Relaxed structures from a DFT study of Ga on Ge's site next to N on Ge's site in Ge (Fd-3m); at the measured lattice

They can include metastable forms, forms that only their symmetry keeps from distorting, and reference structures, such as a clean host or a free molecule. Many lattices were held, and may come from another functional. Learned potentials proposed many of the starting structures, and made any amorphous part.

A supercell with the defect (1 Ga, 62 Ge and 1 N atoms), relaxed in r2SCAN:
64
Lattice="-11.3141 0.0001 0 -0.0001 11.3155 0 0 0 -11.3156" pbc="T T T"
Ge -10.692 0.71 -10.684
Ge -4.891 0.677 -10.661
Ge -2.085 3.472 -10.675
Ge -2.117 9.269 -10.684
Ge -7.774 3.54 -10.615
Ge -10.605 6.376 -10.61
Ge -4.953 6.356 -10.612
Ge -7.799 9.191 -10.605
Ge -6.33 2.128 -9.231
Ge -0.679 2.128 -9.195
Ge -3.534 4.917 -9.232
Ge -9.191 4.954 -9.194
Ge -6.367 7.779 -9.193
Ge -0.717 7.822 -9.238
Ge -9.234 10.627 -9.234
Ge -3.531 10.583 -9.194
Ge -7.78 0.698 -7.776
Ge -2.122 0.712 -7.797
Ge -10.61 3.54 -7.768
Ge -4.95 3.539 -7.787
Ge -7.781 6.367 -7.781
Ge -2.119 6.37 -7.784
Ge -10.605 9.193 -7.792
Ge -4.953 9.198 -7.771
Ge -3.536 2.125 -6.38
Ge -6.369 4.954 -6.368
Ge -9.191 7.78 -6.368
Ge -0.705 10.61 -6.384
Ge -9.229 2.118 -6.33
Ge -0.711 4.928 -6.342
Ge -3.534 7.819 -6.33
Ge -6.331 10.606 -6.332
Ge -10.61 6.353 -4.955
Ge -4.949 6.371 -4.953
Ge -7.773 9.2 -4.954
Ge -10.675 0.662 -4.875
Ge -4.897 0.738 -4.898
Ge -7.791 3.534 -4.949
Ge -2.15 3.481 -4.896
Ge -2.085 9.26 -4.887
Ge -6.377 2.125 -3.54
Ge -9.229 4.916 -3.53
Ge -3.535 4.965 -3.539
Ge -6.329 7.817 -3.541
Ge -0.679 7.78 -3.543
Ge -9.19 10.579 -3.527
Ge -0.917 1.938 -3.354
Ge -3.358 10.814 -3.358
N -2.176 0.749 -2.163
Ge -4.897 3.484 -2.152
Ge -7.79 0.705 -2.119
Ge -10.676 3.459 -2.079
Ge -7.781 6.362 -2.113
Ge -2.122 6.383 -2.126
Ge -4.891 9.248 -2.091
Ge -10.692 9.269 -2.126
Ge -3.359 1.944 -0.911
Ga -0.902 10.809 -0.908
Ge -9.191 2.113 -0.678
Ge -6.332 4.918 -0.705
Ge -0.706 4.968 -0.71
Ge -9.234 7.82 -0.726
Ge -3.532 7.78 -0.682
Ge -6.375 10.604 -0.702

A supercell with the defect (1 Ga, 62 Ge and 1 N atoms), relaxed in HSE06:
64
Lattice="-11.3141 0.0001 0 -0.0001 11.3155 0 0 0 -11.3156" pbc="T T T"
Ge -10.69 0.711 -10.682
Ge -4.887 0.676 -10.665
Ge -2.086 3.468 -10.678
Ge -2.117 9.267 -10.682
Ge -7.773 3.539 -10.614
Ge -10.606 6.375 -10.608
Ge -4.953 6.355 -10.613
Ge -7.798 9.19 -10.605
Ge -6.329 2.126 -9.233
Ge -0.679 2.128 -9.195
Ge -3.532 4.915 -9.235
Ge -9.191 4.953 -9.194
Ge -6.366 7.779 -9.193
Ge -0.717 7.821 -9.236
Ge -9.232 10.626 -9.232
Ge -3.531 10.583 -9.195
Ge -7.78 0.698 -7.775
Ge -2.123 0.711 -7.797
Ge -10.611 3.539 -7.768
Ge -4.951 3.539 -7.788
Ge -7.782 6.366 -7.781
Ge -2.12 6.369 -7.783
Ge -10.605 9.193 -7.791
Ge -4.953 9.198 -7.77
Ge -3.536 2.126 -6.381
Ge -6.369 4.955 -6.369
Ge -9.191 7.78 -6.367
Ge -0.706 10.611 -6.384
Ge -9.231 2.117 -6.33
Ge -0.712 4.926 -6.34
Ge -3.532 7.821 -6.328
Ge -6.33 10.607 -6.331
Ge -10.611 6.353 -4.954
Ge -4.95 6.372 -4.954
Ge -7.773 9.199 -4.953
Ge -10.678 0.663 -4.872
Ge -4.895 0.739 -4.896
Ge -7.792 3.535 -4.95
Ge -2.151 3.479 -4.894
Ge -2.085 9.264 -4.882
Ge -6.378 2.126 -3.54
Ge -9.231 4.916 -3.53
Ge -3.536 4.966 -3.54
Ge -6.327 7.819 -3.539
Ge -0.679 7.78 -3.542
Ge -9.19 10.58 -3.528
Ge -0.923 1.935 -3.35
Ge -3.351 10.825 -3.351
N -2.18 0.758 -2.169
Ge -4.896 3.482 -2.153
Ge -7.79 0.705 -2.119
Ge -10.679 3.457 -2.079
Ge -7.78 6.362 -2.113
Ge -2.124 6.382 -2.126
Ge -10.691 9.267 -2.126
Ge -4.887 9.252 -2.091
Ge -3.354 1.939 -0.921
Ga -0.906 10.814 -0.913
Ge -9.191 2.114 -0.679
Ge -6.331 4.917 -0.706
Ge -0.706 4.968 -0.711
Ge -9.233 7.819 -0.725
Ge -3.531 7.78 -0.682
Ge -6.375 10.604 -0.703

A supercell with the defect (1 Ga, 62 Ge and 1 N atoms), relaxed in PBEsol:
64
Lattice="-11.3141 0.0001 0 -0.0001 11.3155 0 0 0 -11.3156" pbc="T T T"
Ge -10.699 0.703 -10.689
Ge -4.888 0.68 -10.663
Ge -2.086 3.469 -10.677
Ge -2.107 9.276 -10.691
Ge -7.774 3.54 -10.615
Ge -10.604 6.373 -10.61
Ge -4.952 6.356 -10.612
Ge -7.799 9.19 -10.604
Ge -6.329 2.129 -9.232
Ge -0.676 2.129 -9.196
Ge -3.533 4.916 -9.233
Ge -9.191 4.953 -9.194
Ge -6.366 7.779 -9.193
Ge -0.715 7.824 -9.242
Ge -9.235 10.627 -9.235
Ge -3.529 10.582 -9.197
Ge -7.781 0.698 -7.775
Ge -2.123 0.713 -7.801
Ge -10.61 3.54 -7.766
Ge -4.95 3.54 -7.786
Ge -7.782 6.366 -7.781
Ge -2.12 6.373 -7.785
Ge -10.605 9.192 -7.792
Ge -4.952 9.198 -7.771
Ge -3.535 2.125 -6.381
Ge -6.371 4.954 -6.368
Ge -9.191 7.78 -6.367
Ge -0.707 10.611 -6.388
Ge -9.232 2.115 -6.327
Ge -0.714 4.928 -6.342
Ge -3.533 7.822 -6.327
Ge -6.329 10.607 -6.33
Ge -10.609 6.35 -4.954
Ge -4.948 6.369 -4.954
Ge -7.773 9.199 -4.954
Ge -10.679 0.657 -4.87
Ge -4.893 0.737 -4.894
Ge -7.792 3.534 -4.947
Ge -2.149 3.475 -4.892
Ge -2.084 9.264 -4.883
Ge -6.377 2.125 -3.539
Ge -9.231 4.914 -3.526
Ge -3.533 4.964 -3.539
Ge -6.326 7.818 -3.541
Ge -0.676 7.781 -3.544
Ge -9.189 10.577 -3.524
Ge -3.35 10.82 -3.353
Ge -0.921 1.929 -3.348
N -2.176 0.746 -2.158
Ge -4.895 3.481 -2.151
Ge -7.79 0.704 -2.118
Ge -10.682 3.451 -2.077
Ge -7.782 6.363 -2.112
Ge -2.123 6.385 -2.127
Ge -10.7 9.275 -2.121
Ge -4.887 9.25 -2.094
Ge -3.355 1.942 -0.915
Ga -0.915 10.826 -0.926
Ge -9.192 2.11 -0.676
Ge -6.33 4.918 -0.705
Ge -0.707 4.97 -0.713
Ge -9.237 7.825 -0.725
Ge -3.53 7.783 -0.681
Ge -6.374 10.604 -0.702

A supercell with the defect (1 Ga, 62 Ge and 1 N atoms), relaxed in RPBE:
64
Lattice="-11.3141 0.0001 0 -0.0001 11.3155 0 0 0 -11.3156" pbc="T T T"
Ge -10.697 0.702 -10.687
Ge -4.888 0.682 -10.662
Ge -2.088 3.469 -10.676
Ge -2.106 9.274 -10.689
Ge -7.773 3.54 -10.614
Ge -10.604 6.374 -10.609
Ge -4.953 6.356 -10.612
Ge -7.798 9.19 -10.604
Ge -6.329 2.127 -9.23
Ge -0.676 2.128 -9.195
Ge -3.532 4.915 -9.234
Ge -9.191 4.952 -9.193
Ge -6.366 7.779 -9.193
Ge -0.717 7.824 -9.241
Ge -9.235 10.629 -9.235
Ge -3.529 10.581 -9.196
Ge -7.782 0.699 -7.776
Ge -2.124 0.713 -7.8
Ge -10.61 3.54 -7.766
Ge -4.95 3.54 -7.785
Ge -7.782 6.366 -7.781
Ge -2.121 6.373 -7.786
Ge -10.604 9.192 -7.791
Ge -4.953 9.198 -7.771
Ge -3.535 2.124 -6.379
Ge -6.371 4.954 -6.367
Ge -9.191 7.779 -6.366
Ge -0.707 10.611 -6.387
Ge -9.232 2.114 -6.327
Ge -0.716 4.929 -6.343
Ge -3.532 7.822 -6.327
Ge -6.331 10.609 -6.332
Ge -10.609 6.35 -4.955
Ge -4.948 6.369 -4.954
Ge -7.772 9.198 -4.954
Ge -10.677 0.661 -4.871
Ge -4.895 0.733 -4.897
Ge -7.792 3.534 -4.948
Ge -2.144 3.478 -4.895
Ge -2.087 9.263 -4.884
Ge -6.377 2.124 -3.539
Ge -9.232 4.913 -3.526
Ge -3.534 4.963 -3.539
Ge -6.326 7.817 -3.54
Ge -0.676 7.78 -3.543
Ge -9.189 10.576 -3.524
Ge -0.915 1.937 -3.354
Ge -3.358 10.813 -3.359
N -2.179 0.751 -2.164
Ge -7.79 0.705 -2.118
Ge -10.679 3.453 -2.079
Ge -4.897 3.483 -2.148
Ge -7.782 6.363 -2.114
Ge -2.124 6.385 -2.127
Ge -4.887 9.249 -2.096
Ge -10.698 9.273 -2.119
Ge -3.361 1.947 -0.91
Ga -0.912 10.821 -0.921
Ge -9.191 2.11 -0.675
Ge -6.332 4.919 -0.707
Ge -0.707 4.97 -0.712
Ge -9.236 7.823 -0.727
Ge -3.53 7.782 -0.68
Ge -6.374 10.604 -0.702
